We ran r2SCAN meta-GGA on La2GaTe [Cmcm] and found that its bulk modulus K is 55 GPa.
When AgCuGeHgS4 [I-4] is calculated with r2SCAN meta-GGA, the bulk modulus K is 68 GPa.
We ran r2SCAN+rVV10 on Sb(BF4)F4 [P21/c] and found that its bulk modulus K is 12 GPa.
When AuHf2N [P63/mmc] is calculated with r2SCAN meta-GGA, the bulk modulus K is 190 GPa.
We ran r2SCAN+rVV10 on Lu3BiSe2 [P-3m1] and found that its bulk modulus K is 81 GPa.
We ran r2SCAN meta-GGA on CaRh48W15 [Fmm2] and found that its bulk modulus K is 299 GPa.
When DyKO2 [R-3m] is calculated with r2SCAN meta-GGA, the bulk modulus K is 91 GPa.
We ran r2SCAN meta-GGA on Co3P2Sc [C2/m] and found that its bulk modulus K is 207 GPa.
When Ni4PSi [Pnma] is calculated with r2SCAN meta-GGA, the bulk modulus K is 202 GPa.
When ordered Hf0.5Ti0.5N [C2/m] is calculated with r2SCAN meta-GGA, the bulk modulus K is 267 GPa.
When Au7Ba4F32Lu [P1] is calculated with r2SCAN meta-GGA, the bulk modulus K is 23 GPa.
When CaLaFeTiO6 [P21] is calculated with r2SCAN meta-GGA, the bulk modulus K is 170 GPa.
When Cu3Mg2Os [R-3m] is calculated with r2SCAN meta-GGA, the bulk modulus K is 130 GPa.
We ran r2SCAN meta-GGA on Co4Ge7Zr4 [I4/mmm] and found that its bulk modulus K is 152 GPa.
When triclinic NiO6V2 is calculated with r2SCAN+U+rVV10, the bulk modulus K is 114 GPa.
We ran r2SCAN+rVV10 on Co2In9Na [P6/mmm] and found that its bulk modulus K is 57 GPa.